{"formula": "alpha-cristobalite SiO₂ (101) surface carrying 4.9 × 10¹⁴ single silanols/cm²", "case": "band of the Si-O stretch of OH bonded to Si and Zn (one mode per cell) at the reacting site before the step Zn-O-H* + HfCl4 → Zn-O-HfCl3* + HCl (earlier: ZnMe2 binds at O-H and loses Me as CH4, then H2O replaces the grafted group's Me with OH, releasing CH4), cell area 1.6 nm²", "xc": "r2SCAN+rVV10", "average length of the bonds undergoing the stretching vibration [Å]": 1.658, "Cartesian interatomic force constant along the bond [eV/Å²]": 21.8}